Within DFT (PBEsol), the neutral N vacancy (V_N) (site 2 of 2) in Zr5CN4 in C2/m (30-atom simulation cell) is found to have a density of states within about 0.4 eV of the Fermi energy of 0.306 states/eV per atom. The (10-11) surface of AuAg2 in P-3m1 (4.8 Å film) was studied in DFT (PBE), where its mean distance to the closest neighbouring atom equals 2.917 Å, its slab thickness d between the centres of the outermost atoms equals 2.484 Å and its shortest interatomic distance equals 2.912 Å. ordered Sn0.5Ge0.5S0.5Se0.5 in P21/m was studied in GLLB-SC, where its harmonic average of the effective mass of holes over crystal directions equals 0.294 m₀. The (1 1 0) face of zinc-blende AlAs in F-43m (slab thickness = 8.1 Å) was studied in PBE+D4, where its EA equals 4.20 eV. Experimentally, AlAs (zincblende, F-43m) has an electron affinity of 3.5 eV (298 K). The (11-20) surface of InGaAsSb in P3m1 (8.7 Å film) was studied in DFT (PBE), where its mean distance to the closest neighbouring atom equals 2.572 Å, its slab thickness d between the centres of the outermost atoms equals 7.129 Å and its shortest interatomic distance equals 2.448 Å. Within PBE+D3(BJ), a sheet of Y2Se3 in R-3m (3 layers) is found to have a mean distance to the closest neighbouring atom of 2.789 Å, a separation of the outermost nuclei along the surface normal of 25.45 Å and an average layer-to-layer distance of 9.483 Å. The (100) surface of MoSi2-type FeAl2 in I4/mmm (5.9 Å film) was studied in DFT (PBEsol) (remark: doubtful), where its mean distance to the closest neighbouring atom equals 2.443 Å, its slab thickness d between the centres of the outermost atoms equals 4.500 Å and its shortest interatomic distance equals 2.397 Å. ZrTiGe2 in P-6m2 was studied in DFT (PBE), where its calculated band-gap energy equals 0.00 eV. Within HSE06 hybrid DFT, ordered Sn0.5Ge0.5Si2N4 in Pm is found to have a calculated largest spacing between adjacent energy levels near the Fermi level of 4.253 eV and a calculated HOMO-LUMO gap of 4.253 eV. ordered BiSbTe2.5Se0.5 in P1 was studied in PBEsol0, where its calculated largest spacing between adjacent energy levels near the Fermi level equals 1.399 eV and its calculated HOMO-LUMO gap equals 1.399 eV. In2BAlN4 in I-4 was studied in DFT (PBEsol), where its formation energy equals -0.51 eV/atom. The neutral Ta vacancy (V_Ta) (site 1 of 2) in TaWN2 in Pmm2 (24-site supercell, all Δμ = 0 relative to the elemental phases) was studied in r2SCAN meta-GGA, where its formation energy E_f equals 0.48 eV.